First-principles data

Crystal; Symmetry; Method; Result; experiment
Al3RuHf2; P6_3/mmc, No. 194; DFT-PBEsol; "volumetric mass density 9.06 g/cc; ΔE vs. competing phases -16 meV atom⁻¹; DOS at the Fermi level 0.80 per eV per atom"; -
Al8Fe4Sm; I4/mmm, No. 139; DFT (r2SCAN); "volumetric mass density 5.10 g/cc; ΔE vs. competing phases -26 meV atom⁻¹; DOS at the Fermi level 0.51 per eV per atom"; -
YSb5O14; Pnma, No. 62; DFT (r2SCAN); "volumetric mass density 5.18 g/cc; ΔE vs. competing phases 247 meV atom⁻¹; cohesive energy of the solid 4.37 eV/atom"; -
Zr3Cu2O; P4132; r2SCAN+rVV10; "volumetric mass density 7.53 g/cc; ΔE vs. competing phases 140 meV atom⁻¹; cohesive energy of the solid 5.83 eV/atom; DOS at the Fermi level 0.79 per eV per atom"; -
InCa2SbO6; P2_1/c, No. 14; DFT (r2SCAN); "volumetric mass density 5.49 g/cc; ΔE vs. competing phases -28 meV atom⁻¹; cohesive energy of the solid 5.06 eV/atom"; -
Pt3Au2; R-3m; DFT (r2SCAN); "volumetric mass density 20.15 g/cc; ΔE vs. competing phases 26 meV atom⁻¹; cohesive energy of the solid 4.75 eV/atom; DOS at the Fermi level 0.89 per eV per atom"; -
WLu2O6; P4_2/mnm, No. 136; DFT (r2SCAN); "volumetric mass density 8.98 g/cc; ΔE vs. competing phases 70 meV atom⁻¹; cohesive energy of the solid 6.95 eV/atom"; -
RhFe8; I4/mmm, No. 139; DFT (r2SCAN); "volumetric mass density 8.34 g/cc; ΔE vs. competing phases 1 meV atom⁻¹; cohesive energy of the solid 4.82 eV/atom; DOS at the Fermi level 0.67 per eV per atom"; -
geikielite (TiMgO3); -; DFT (r2SCAN); "volumetric mass density 3.90 g/cc; ΔE vs. competing phases -20 meV atom⁻¹; cohesive energy of the solid 6.22 eV/atom"; density 3.91 g/cm³ (298 K)
MnCuO2; C2/m, No. 12; r2SCAN+U; "volumetric mass density 5.39 g/cc; ΔE vs. competing phases -28 meV atom⁻¹"; density 5.34 g/cm³ (crednerite)
Co8Hf3Mg; P3m1, No. 156; DFT (r2SCAN); "volumetric mass density 10.58 g/cc; ΔE vs. competing phases 26 meV atom⁻¹; cohesive energy of the solid 5.09 eV/atom; DOS at the Fermi level 1.02 per eV per atom"; -
ScTe5; Cmcm; hybrid DFT (HSE06); "volumetric mass density 5.31 g/cc; ΔE vs. competing phases 54 meV atom⁻¹"; -
rutile MnF2; -; DFT (r2SCAN); "volumetric mass density 3.95 g/cc; ΔE vs. competing phases -158 meV atom⁻¹; cohesive energy of the solid 4.55 eV/atom"; density 3.98 g/cm³ (single crystal), cohesive energy 294.8 kcal/mol
LiYMo2O8; P-1; DFT (r2SCAN); "volumetric mass density 4.44 g/cc; ΔE vs. competing phases 7 meV atom⁻¹; cohesive energy of the solid 5.91 eV/atom"; LiYMo2O8 (scheelite, I41/a): density 4.67 g/cm³ (single crystal)
AgYBaTe3; Cmcm, No. 63; r2SCAN+rVV10; "volumetric mass density 6.19 g/cc; ΔE vs. competing phases -32 meV atom⁻¹; cohesive energy of the solid 4.37 eV/atom"; -
Zn6K2O7; P4_2/mnm, No. 136; DFT (r2SCAN); "volumetric mass density 4.98 g/cc; ΔE vs. competing phases 5 meV atom⁻¹; cohesive energy of the solid 3.63 eV/atom"; -
PdLa5Se4; I4/mmm, No. 139; r2SCAN+rVV10; "volumetric mass density 6.58 g/cc; ΔE vs. competing phases 37 meV atom⁻¹; cohesive energy of the solid 5.57 eV/atom; DOS at the Fermi level 0.69 per eV per atom"; -
Sc2SbTe; R-3m, No. 166; r2SCAN+rVV10; "volumetric mass density 5.59 g/cc; ΔE vs. competing phases 34 meV atom⁻¹; cohesive energy of the solid 4.68 eV/atom; DOS at the Fermi level 0.52 per eV per atom"; -
As16Te3; R-3m; r2SCAN+rVV10; "volumetric mass density 5.89 g/cc; ΔE vs. competing phases 31 meV atom⁻¹; cohesive energy of the solid 2.94 eV/atom; DOS at the Fermi level 0.09 per eV per atom"; -
Ga2Mg2S5; P-3m1, No. 164; vdW-DF3-opt2; "volumetric mass density 3.20 g/cc; ΔE vs. competing phases 5 meV atom⁻¹"; -
NbTi3N4; Pm-3m, No. 221; DFT (r2SCAN); "volumetric mass density 6.17 g/cc; ΔE vs. competing phases 61 meV atom⁻¹; cohesive energy of the solid 6.69 eV/atom; DOS at the Fermi level 0.43 per eV per atom"; -
AlCd2AgSe2S2; Cm, No. 8; r2SCAN+rVV10; "volumetric mass density 4.93 g/cc; ΔE vs. competing phases 100 meV atom⁻¹; cohesive energy of the solid 3.35 eV/atom"; -
Lu2NS; P6_3/mmc, No. 194; DFT (r2SCAN); "volumetric mass density 10.12 g/cc; ΔE vs. competing phases 16 meV atom⁻¹; cohesive energy of the solid 6.15 eV/atom; DOS at the Fermi level 0.33 per eV per atom"; -
HfBa2O4; I4/mmm, No. 139; r2SCAN+rVV10; "volumetric mass density 7.42 g/cc; ΔE vs. competing phases -9 meV atom⁻¹; cohesive energy of the solid 6.71 eV/atom"; -
HfZr2N4; Cmcm; DFT (r2SCAN); "volumetric mass density 8.14 g/cc; ΔE vs. competing phases 59 meV atom⁻¹; cohesive energy of the solid 7.04 eV/atom"; -
CoFeSi2; P2_1, No. 4; DFT (r2SCAN); "volumetric mass density 6.63 g/cc; ΔE vs. competing phases -12 meV atom⁻¹; cohesive energy of the solid 5.08 eV/atom; DOS at the Fermi level 0.14 per eV per atom"; -
BiLaTe; P4/nmm, No. 129; r2SCAN+rVV10; "volumetric mass density 8.07 g/cc; ΔE vs. competing phases -90 meV atom⁻¹; cohesive energy of the solid 4.50 eV/atom; DOS at the Fermi level 0.14 per eV per atom"; -
CrBaTeO6; C2, No. 5; DFT (r2SCAN); "volumetric mass density 5.16 g/cc; ΔE vs. competing phases 30 meV atom⁻¹; cohesive energy of the solid 4.81 eV/atom"; -
NbHoSr2O6; I4/m, No. 87; DFT (r2SCAN); "volumetric mass density 6.26 g/cc; ΔE vs. competing phases 15 meV atom⁻¹"; -
half-Heusler SnNiTh; -; DFT (r2SCAN); "volumetric mass density 9.62 g/cc; ΔE vs. competing phases -109 meV atom⁻¹; cohesive energy of the solid 5.32 eV/atom"; -
NbGa3; I4/mmm; DFT (r2SCAN); "volumetric mass density 8.00 g/cc; ΔE vs. competing phases -20 meV atom⁻¹; cohesive energy of the solid 4.07 eV/atom; DOS at the Fermi level 0.15 per eV per atom"; -
In3Te2Se2; R-3m, No. 166; r2SCAN+rVV10; "volumetric mass density 6.38 g/cc; ΔE vs. competing phases 47 meV atom⁻¹; cohesive energy of the solid 3.12 eV/atom; DOS at the Fermi level 0.16 per eV per atom"; -